Relaxed structures from a DFT study of Mg on Si's site at the perfect screw dislocation in Si (Fd-3m)

They can include metastable forms and reference structures, such as a clean host or a free molecule. Learned potentials proposed many of the starting structures, and made any amorphous part.

The defect in the dipole's cell (MgSi575, charge +2, net moment 0.1 μB), relaxed in r2SCAN:
576
Lattice="20.3435 -18.8596 1.9249 19.8426 18.8596 -1.9245 0 0 15.3992" pbc="T T T"
Si 28.893 9.819 -0.945
Si 13.282 8.963 -0.695
Si 26.657 9.082 -0.722
Si 13.277 6.606 -0.63
Si 15.501 9.768 -0.551
Si 24.409 13.011 -0.567
Si 17.764 5.876 -0.463
Si 24.441 5.932 -0.526
Si 19.973 9.039 -0.489
Si 22.194 9.845 -0.53
Si 15.498 12.126 -0.511
Si 22.186 12.204 -0.475
Si 19.983 6.682 -0.449
Si 17.715 12.932 -0.435
Si 17.793 3.52 -0.325
Si 17.683 15.287 -0.292
Si 19.898 16.105 -0.279
Si 15.735 0.363 -0.035
Si 39.038 0.378 0.034
Si 19.844 18.457 -0.026
Si 5.593 0.438 0.084
Si 28.796 0.518 0.307
Si 13.505 -2.81 0.355
Si 26.763 -2.706 0.386
Si 5.486 2.782 0.358
Si 34.524 3.47 0.408
Si 32.306 2.648 0.535
Si 11.319 -3.699 0.644
Si 7.718 3.504 0.604
Si 11.307 -6.018 0.722
Si 7.71 5.878 0.695
Si 29.113 -6.741 0.781
Si 30.021 6.673 0.862
Si 30.024 9.033 0.933
Si 9.925 6.645 1.04
Si 9.925 9.008 0.952
Si 9.055 -6.682 1.051
Si 31.333 -6.006 1.147
Si 31.185 -3.691 1.127
Si 27.77 6.008 1.183
Si 12.156 9.761 1.188
Si 25.546 9.854 1.249
Si 12.204 2.676 1.343
Si 27.76 3.686 1.259
Si 14.41 5.843 1.34
Si 25.543 12.218 1.31
Si 6.76 -2.664 1.382
Si 16.632 6.643 1.437
Si 23.326 6.709 1.41
Si 16.625 9.001 1.39
Si 23.319 9.068 1.379
Si 18.845 9.805 1.435
Si 14.376 12.912 1.401
Si 4.54 -3.486 1.509
Si 25.574 2.8 1.53
Si 14.424 3.484 1.486
Si 21.107 5.905 1.483
Si 18.835 12.162 1.484
Si 21.052 12.968 1.472
Si 33.411 -2.819 1.623
Si 10.283 -0.549 1.601
Si 18.919 2.737 1.633
Si 21.131 3.547 1.613
Si 21.02 15.323 1.617
Si 25.509 0.442 1.838
Si 33.403 -0.463 1.875
Si 16.784 -0.43 1.947
Si 23.346 -0.38 1.904
Si 2.192 0.416 1.915
Si 12.404 0.353 1.878
Si 18.991 0.385 1.897
Si 6.673 -0.34 2.03
Si 35.655 0.344 1.952
Si 19.151 -16.128 2.196
Si 21.363 -15.315 2.208
Si 21.292 -3.539 2.19
Si 16.836 -2.784 2.177
Si 23.512 -2.724 2.22
Si 21.344 -12.959 2.335
Si 19.093 -6.699 2.329
Si 21.314 -5.894 2.332
Si 14.622 -3.587 2.285
Si 27.919 -3.587 2.277
Si 35.645 2.698 2.288
Si 4.363 3.575 2.284
Si 16.884 -12.22 2.381
Si 23.563 -12.161 2.402
Si 16.878 -9.86 2.426
Si 23.558 -9.805 2.426
Si 19.101 -9.058 2.378
Si 14.634 -5.942 2.418
Si 14.66 -13.024 2.478
Si 25.765 -6.663 2.47
Si 10.152 -2.771 2.511
Si 12.417 -9.087 2.63
Si 25.779 -9.011 2.556
Si 12.417 -6.738 2.634
Si 28.005 -5.905 2.638
Si 31.167 3.482 2.584
Si 8.813 2.866 2.651
Si 31.159 5.851 2.715
Si 8.708 0.561 2.93
Si 28.827 0.557 2.878
Si 28.895 9.832 2.91
Si 7.934 -5.864 3.042
Si 11.06 5.846 3.032
Si 32.504 -6.743 3.107
Si 28.92 2.878 3.104
Si 7.944 -3.496 3.159
Si 11.061 3.48 3.176
Si 13.283 6.633 3.224
Si 26.668 6.718 3.167
Si 13.277 8.997 3.159
Si 26.664 9.076 3.153
Mg 30.128 -2.569 3.298
Si 24.444 5.934 3.332
Si 15.502 9.78 3.299
Si 22.191 9.839 3.318
Si 15.496 12.138 3.339
Si 24.405 13.002 3.272
Si 17.758 5.869 3.384
Si 19.978 6.676 3.396
Si 19.97 9.034 3.358
Si 22.184 12.197 3.371
Si 17.713 12.941 3.416
Si 34.679 -3.592 3.476
Si 3.388 -2.717 3.489
Si 15.565 2.698 3.466
Si 17.782 3.511 3.52
Si 24.464 3.578 3.455
Si 36.902 -2.782 3.565
Si 22.253 2.768 3.557
Si 17.681 15.298 3.557
Si 19.895 16.109 3.574
Si 26.784 -0.338 3.701
Si 3.239 -0.377 3.829
Si 20.11 -0.401 3.847
Si 36.862 -0.428 3.815
Si 15.606 0.355 3.822
Si 22.302 0.416 3.82
Si 19.828 18.46 3.845
Si 13.38 -0.458 3.924
Si 5.405 0.436 3.9
Si 32.505 0.406 3.945
Si 39.073 0.386 3.851
Si 22.496 -16.093 4.107
Si 17.96 -3.568 4.113
Si 20.175 -2.753 4.085
Si 18.024 -15.352 4.152
Si 17.979 -5.922 4.248
Si 24.724 -3.496 4.172
Si 13.49 -2.803 4.204
Si 27.005 -2.671 4.241
Si 5.474 2.795 4.209
Si 18.007 -12.99 4.285
Si 24.693 -12.929 4.33
Si 20.229 -12.183 4.268
Si 20.225 -9.822 4.304
Si 22.451 -9.019 4.339
Si 15.759 -6.723 4.329
Si 22.45 -6.657 4.277
Si 34.544 3.519 4.275
Si 13.546 -12.237 4.448
Si 15.762 -9.08 4.367
Si 24.682 -5.853 4.365
Si 32.329 2.732 4.436
Si 26.917 -12.145 4.496
Si 13.542 -9.883 4.508
Si 26.92 -9.787 4.502
Si 11.256 -3.524 4.458
Si 30.376 -0.272 4.467
Si 7.659 3.686 4.489
Si 11.266 -5.898 4.557
Si 7.673 6.006 4.558
Si 29.15 -9.02 4.738
Si 29.16 -6.649 4.653
Si 30.026 6.655 4.704
Si 9.933 9.036 4.798
Si 30.022 9.019 4.775
Si 9.049 -6.665 4.909
Si 9.924 6.674 4.88
Si 31.403 -5.935 4.992
Si 27.81 5.888 5.046
Si 12.158 9.793 5.051
Si 25.531 9.876 5.095
Si 31.562 -3.606 5.212
Si 6.768 -2.695 5.202
Si 12.214 2.646 5.218
Si 27.824 3.512 5.15
Si 14.41 5.83 5.184
Si 16.626 9 5.237
Si 23.312 9.069 5.23
Si 25.527 12.229 5.162
Si 4.546 -3.501 5.346
Si 14.433 3.467 5.339
Si 21.1 5.908 5.33
Si 16.631 6.639 5.286
Si 23.318 6.711 5.259
Si 18.847 9.805 5.283
Si 18.84 12.163 5.33
Si 14.383 12.923 5.26
Si 21.059 12.972 5.32
Si 8.688 0.531 5.449
Si 25.594 2.781 5.377
Si 33.699 -2.773 5.47
Si 18.911 2.738 5.477
Si 21.123 3.551 5.457
Si 21.032 15.329 5.463
Si 6.569 -0.372 5.734
Si 16.782 -0.434 5.747
Si 23.481 -0.374 5.744
Si 18.972 0.385 5.719
Si 25.706 0.435 5.655
Si 33.689 -0.411 5.765
Si 2.193 0.415 5.812
Si 35.849 0.388 5.808
Si 12.298 0.322 5.871
Si 19.166 -16.122 6.038
Si 21.33 -3.53 6.023
Si 16.829 -2.785 6.013
Si 21.378 -15.314 6.052
Si 14.617 -3.593 6.128
Si 23.565 -2.718 6.057
Si 35.693 2.728 6.133
Si 4.359 3.573 6.138
Si 21.358 -12.956 6.181
Si 16.896 -12.199 6.234
Si 19.109 -9.044 6.229
Si 19.103 -6.688 6.179
Si 21.326 -5.884 6.181
Si 14.676 -12.989 6.341
Si 23.578 -12.154 6.251
Si 16.887 -9.843 6.278
Si 23.574 -9.796 6.277
Si 25.802 -6.648 6.333
Si 14.633 -5.947 6.257
Si 25.801 -9.012 6.404
Si 12.409 -6.729 6.434
Si 28.072 -3.495 6.355
Si 8.821 2.754 6.355
Si 12.41 -9.086 6.451
Si 28.028 -5.859 6.516
Si 10.159 -2.882 6.504
Si 31.137 3.497 6.471
Si 31.143 5.864 6.577
Si 10.264 -0.576 6.778
Si 28.892 9.818 6.753
Si 7.915 -5.86 6.9
Si 30.39 -0.525 6.865
Si 11.042 5.846 6.869
Si 32.499 -6.702 6.982
Si 7.91 -3.495 7.038
Si 30.296 -2.849 6.979
Si 11.029 3.477 6.995
Si 26.656 6.73 6.968
Si 13.283 8.969 6.994
Si 26.657 9.078 6.974
Si 28.926 2.771 7.105
Si 13.278 6.61 7.062
Si 15.502 9.771 7.148
Si 24.407 13.01 7.134
Si 17.764 5.877 7.235
Si 24.443 5.926 7.169
Si 19.983 6.683 7.249
Si 19.971 9.041 7.211
Si 22.193 9.846 7.17
Si 15.501 12.13 7.188
Si 22.183 12.205 7.226
Si 3.407 -2.72 7.332
Si 15.583 2.704 7.323
Si 24.46 3.568 7.294
Si 17.719 12.934 7.266
Si 34.769 -3.585 7.379
Si 22.246 2.765 7.394
Si 17.793 3.521 7.373
Si 17.721 15.288 7.426
Si 19.922 16.106 7.432
Si 36.958 -2.773 7.455
Si 22.294 0.41 7.619
Si 13.569 -0.453 7.74
Si 3.368 -0.377 7.687
Si 20.087 -0.402 7.669
Si 26.679 -0.364 7.706
Si 36.888 -0.422 7.718
Si 15.735 0.362 7.661
Si 32.442 0.36 7.658
Si 39.073 0.394 7.729
Si 19.855 18.458 7.677
Si 5.593 0.439 7.781
Si 20.178 -2.754 7.915
Si 22.49 -16.091 7.966
Si 18.057 -15.325 7.999
Si 17.959 -3.562 7.95
Si 18.025 -12.972 8.133
Si 20.242 -12.173 8.114
Si 22.446 -6.661 8.129
Si 17.972 -5.918 8.094
Si 24.665 -3.504 8.054
Si 13.502 -2.812 8.051
Si 28.769 0.576 8.085
Si 5.486 2.783 8.056
Si 34.542 3.492 8.114
Si 24.693 -12.93 8.188
Si 20.232 -9.818 8.151
Si 15.758 -9.076 8.218
Si 22.452 -9.017 8.186
Si 15.751 -6.719 8.179
Si 24.668 -5.861 8.214
Si 26.887 -2.692 8.176
Si 13.533 -12.219 8.304
Si 11.316 -3.7 8.342
Si 32.325 2.682 8.256
Si 7.718 3.504 8.302
Si 26.908 -12.131 8.394
Si 13.529 -9.856 8.357
Si 26.913 -9.78 8.378
Si 11.306 -6.019 8.42
Si 7.711 5.878 8.391
Si 29.153 -6.671 8.511
Si 29.147 -9.035 8.597
Si 30.018 6.68 8.564
Si 9.926 9.007 8.647
Si 30.023 9.038 8.632
Si 9.053 -6.683 8.749
Si 9.925 6.644 8.736
Si 31.363 -5.899 8.875
Si 27.765 6.018 8.885
Si 12.16 9.748 8.88
Si 25.546 9.852 8.947
Si 31.365 -3.527 9.004
Si 12.203 2.675 9.038
Si 27.755 3.701 8.966
Si 14.41 5.84 9.032
Si 25.543 12.216 9.009
Si 6.754 -2.666 9.084
Si 16.63 6.643 9.136
Si 23.327 6.707 9.105
Si 16.623 9.002 9.091
Si 23.319 9.065 9.077
Si 18.843 9.805 9.137
Si 14.374 12.909 9.103
Si 4.533 -3.487 9.212
Si 25.572 2.799 9.229
Si 14.424 3.481 9.182
Si 21.107 5.903 9.179
Si 18.83 12.162 9.189
Si 21.048 12.967 9.177
Si 33.591 -2.794 9.272
Si 10.282 -0.55 9.3
Si 18.919 2.736 9.329
Si 21.132 3.545 9.308
Si 21.017 15.32 9.335
Si 25.497 0.439 9.533
Si 33.508 -0.451 9.579
Si 16.783 -0.43 9.643
Si 23.334 -0.379 9.604
Si 2.199 0.416 9.617
Si 12.403 0.351 9.575
Si 18.991 0.384 9.59
Si 35.722 0.369 9.649
Si 6.669 -0.342 9.73
Si 19.168 -16.114 9.896
Si 21.377 -15.303 9.908
Si 21.282 -3.54 9.878
Si 16.837 -2.784 9.865
Si 23.49 -2.723 9.908
Si 21.354 -12.948 10.034
Si 19.092 -6.697 10.026
Si 21.31 -5.894 10.027
Si 14.622 -3.586 9.978
Si 35.666 2.713 9.99
Si 4.363 3.57 9.983
Si 16.892 -12.21 10.081
Si 23.572 -12.148 10.102
Si 16.881 -9.853 10.126
Si 23.57 -9.791 10.127
Si 19.103 -9.054 10.076
Si 14.633 -5.941 10.115
Si 14.669 -13.008 10.181
Si 25.791 -6.631 10.184
Si 28.046 -3.494 10.225
Si 10.152 -2.772 10.21
Si 12.417 -9.084 10.33
Si 25.788 -8.986 10.258
Si 12.417 -6.737 10.332
Si 8.811 2.861 10.348
Si 31.158 3.498 10.289
Si 28.026 -5.862 10.367
Si 31.155 5.861 10.416
Si 8.706 0.557 10.629
Si 28.782 0.59 10.564
Si 28.894 9.834 10.61
Si 7.933 -5.865 10.741
Si 11.059 5.837 10.727
Si 32.509 -6.763 10.791
Si 28.906 2.894 10.816
Si 13.28 8.975 10.848
Si 7.943 -3.496 10.858
Si 30.237 -2.758 10.914
Si 11.06 3.473 10.873
Si 13.284 6.617 10.92
Si 26.663 6.724 10.87
Si 26.663 9.08 10.854
Si 24.441 5.936 11.03
Si 15.497 9.775 11.003
Si 22.192 9.836 11.017
Si 15.483 12.135 11.044
Si 24.406 12.999 10.972
Si 17.758 5.867 11.083
Si 19.978 6.674 11.095
Si 19.97 9.032 11.058
Si 22.184 12.194 11.072
Si 17.701 12.938 11.124
Si 34.711 -3.596 11.185
Si 3.385 -2.72 11.2
Si 15.565 2.698 11.165
Si 17.782 3.509 11.218
Si 24.458 3.582 11.152
Si 36.92 -2.785 11.28
Si 22.248 2.771 11.256
Si 17.651 15.292 11.285
Si 19.873 16.104 11.294
Si 26.749 -0.331 11.414
Si 3.235 -0.381 11.535
Si 20.101 -0.4 11.545
Si 36.883 -0.431 11.521
Si 15.607 0.354 11.52
Si 22.29 0.42 11.518
Si 13.381 -0.459 11.623
Si 5.402 0.431 11.604
Si 32.498 0.364 11.601
Si 39.085 0.384 11.556
Si 19.819 18.454 11.557
Si 22.497 -16.094 11.807
Si 17.946 -3.569 11.806
Si 20.153 -2.754 11.771
Si 30.375 -0.542 11.848
Si 18.039 -15.34 11.853
Si 17.973 -5.923 11.945
Si 24.618 -3.495 11.891
Si 13.494 -2.803 11.901
Si 5.47 2.788 11.909
Si 18.013 -12.983 11.986
Si 24.688 -12.937 12.028
Si 20.232 -12.18 11.968
Si 20.222 -9.823 12.002
Si 22.444 -9.022 12.037
Si 15.755 -6.723 12.028
Si 22.434 -6.664 11.976
Si 26.83 -2.669 11.984
Si 34.523 3.492 11.971
Si 13.544 -12.233 12.15
Si 15.761 -9.08 12.067
Si 24.653 -5.857 12.062
Si 32.302 2.689 12.12
Si 26.91 -12.159 12.194
Si 13.541 -9.881 12.209
Si 26.909 -9.806 12.198
Si 11.259 -3.524 12.156
Si 7.656 3.674 12.188
Si 11.267 -5.897 12.257
Si 7.666 5.991 12.256
Si 29.137 -9.059 12.442
Si 29.138 -6.702 12.351
Si 30.022 6.661 12.405
Si 9.925 8.997 12.493
Si 30.021 9.023 12.476
Si 9.05 -6.663 12.609
Si 9.92 6.645 12.579
Si 31.385 -6.036 12.693
Si 31.404 -3.718 12.744
Si 12.154 9.737 12.748
Si 27.805 5.897 12.752
Si 25.531 9.877 12.797
Si 6.771 -2.697 12.904
Si 12.214 2.645 12.919
Si 27.813 3.524 12.855
Si 14.409 5.828 12.887
Si 16.625 8.996 12.938
Si 23.313 9.069 12.929
Si 25.529 12.229 12.863
Si 4.549 -3.504 13.05
Si 14.433 3.465 13.04
Si 21.099 5.908 13.031
Si 16.631 6.636 12.986
Si 23.317 6.711 12.959
Si 18.847 9.802 12.983
Si 18.838 12.161 13.031
Si 14.352 12.905 12.972
Si 21.058 12.97 13.02
Si 33.571 -2.814 13.106
Si 25.581 2.796 13.08
Si 8.688 0.529 13.15
Si 18.91 2.737 13.177
Si 21.121 3.552 13.158
Si 21.03 15.327 13.167
Si 33.655 -0.456 13.432
Si 6.57 -0.374 13.436
Si 16.78 -0.433 13.449
Si 23.456 -0.369 13.447
Si 18.97 0.385 13.421
Si 25.68 0.454 13.357
Si 2.185 0.408 13.519
Si 35.82 0.359 13.497
Si 12.3 0.321 13.571
Si 19.168 -16.125 13.741
Si 21.263 -3.535 13.726
Si 16.828 -2.784 13.715
Si 23.467 -2.717 13.749
Si 21.378 -15.318 13.754
Si 14.617 -3.592 13.829
Si 35.674 2.702 13.828
Si 4.353 3.562 13.84
Si 21.354 -12.962 13.882
Si 16.886 -12.211 13.933
Si 19.1 -9.053 13.928
Si 19.089 -6.696 13.879
Si 21.306 -5.891 13.877
Si 14.665 -13.01 14.039
Si 23.572 -12.164 13.951
Si 16.879 -9.853 13.978
Si 23.561 -9.809 13.974
Si 25.772 -6.673 14.019
Si 14.634 -5.946 13.958
Si 27.965 -3.522 13.995
Si 25.787 -9.033 14.099
Si 12.409 -6.728 14.135
Si 8.821 2.751 14.057
Si 12.41 -9.084 14.152
Si 27.993 -5.889 14.199
Si 10.164 -2.882 14.204
Si 31.126 3.486 14.157
Si 31.138 5.856 14.271
Si 30.356 -0.59 14.366
Si 30.198 -2.905 14.541
Si 10.266 -0.577 14.479
Si 7.917 -5.86 14.6
Si 11.042 5.84 14.574
Si 32.495 -6.779 14.661
Si 7.916 -3.495 14.738
Si 11.03 3.473 14.698
Si 26.655 6.734 14.673
Si 28.923 2.751 14.798
Si 3.407 -2.721 15.033
Si 15.582 2.705 15.026
Si 24.455 3.577 15
Si 34.605 -3.604 15.068
Si 22.243 2.77 15.098
Si 36.847 -2.789 15.164
Si 32.379 0.317 15.298
Si 22.289 0.415 15.327
Si 13.57 -0.452 15.442
Si 3.368 -0.378 15.39
Si 20.083 -0.401 15.375
Si 26.663 -0.357 15.397
Si 36.84 -0.438 15.424
Si 20.161 -2.752 15.632
Si 22.484 -16.099 15.669
Si 18.041 -15.342 15.697
Si 17.947 -3.563 15.662
Si 24.569 -3.531 15.712
Si 18.014 -12.987 15.832
Si 20.232 -12.185 15.814
Si 22.424 -6.677 15.823
Si 17.969 -5.92 15.798
Si 24.683 -12.944 15.888
Si 20.22 -9.83 15.851
Si 15.755 -9.08 15.918
Si 22.44 -9.032 15.884
Si 15.748 -6.722 15.881
Si 24.644 -5.882 15.901
Si 13.528 -12.227 16.001
Si 26.898 -12.154 16.093
Si 13.526 -9.862 16.057
Si 26.893 -9.81 16.073
Si 29.129 -9.087 16.289
